Simulation summary

When the aqueous cleavage of the Si-Si bond of Si(SiH3)(OH)2-SiH3 (a cluster model of silicon) by F⁻ (no further explicit waters, etchant at 1 mol/L, associative path) is calculated with ωB97M-V/SMD//B3LYP-D4 (remark: this method missed its lab check; with so few waters the separated reactants lie too high, so the etchant seems too reactive), the Eel(product complex) − Eel(separated reactants) is -163.3 kJ/mol.
When the reaction of Si(CH3)(NH2)2–NHSiH3 (model compound for SiCN) with H3PO4 and the H3O⁺ ion that cleaves the Si–N linkage in water (3 further explicit waters, etchant at 1 mol/L, its parts already together, associative path) is calculated with ωB97M-V/SMD//B3LYP-D4 (remark: this method missed its lab check), the Eel(product complex) − Eel(separated reactants) is -162.6 kJ/mol.